First-principles data

## ZnPd5Se [P4/mmm, No. 123], (001) surface, half a plane of Se termination above 2 Pd
DFT (r2SCAN) results
surface energy: 0.99 J/m2

## IrRhLaGe2 [P4/nmm, No. 129], (100) surface, IrRhLaGe2 termination above IrRhLaGe2
DFT (r2SCAN) results
surface energy: 1.30 J/m2

## ZrVO4 [I41/a], (101) surface, ending in ZrO over O
r²SCAN+U results
surface energy: 1.36 J/m2

## ZrYAs2 [R-3m, No. 166], (10-11) surface, half a plane of Y termination above As
DFT (r2SCAN) results
surface energy: 1.34 J/m2